LDA predicts that Cu5Au3In (Imm2) (remark: doubtful: it includes the strain energy of another functional's geometry) has an energy of mixing from Cu8In and Au8In in the I4/mmm structure of -13.75 meV/atom.
PBEsol predicts that MnCo2Ge (Fm-3m) (remark: doubtful: the average over energy may be far from the value at the Fermi level itself, and can even change the other way) has a spin polarisation near the Fermi level of 64.71 %.